Computed values

At the rev-vdW-DF2 level, Ir substituting for one Rh atom at a depth of 4.0 Å in Rh(110) shows a h_Ir above the clean-surface top atomic plane of -3.95 Å, an off-centre displacement of the iridium atom of 0.00 Å, a d_min(Ir–Rh) of 2.66 Å, an Ir Bader charge of -0.10 e and a Δr_max (host atoms) of 0.01 Å.